{"formula": "diamond-cubic germanium", "case": "complex formed by a substitutional S dopant and a substitutional Ga dopant, at the measured lattice, charge 0, spin 1/2, about C3v symmetry, nucleus: Ge with 4 Ge at 2.45 to 2.46 Å, 3.94 Å from the atom with the most spin, mean of 6 alike", "xc": "r2SCAN on HSE06 geometries", "remark": "the cell is far too small for this state; sensitive to the k-mesh; rough, as it's sensitive to the k-mesh; the isotropic part lacks core polarization", "isotropic ⁷³Ge hyperfine constant [MHz]": -19.8, "⁷³Ge axial hyperfine parameter b (defined by A∥ = a + 2b) [MHz]": -0.54}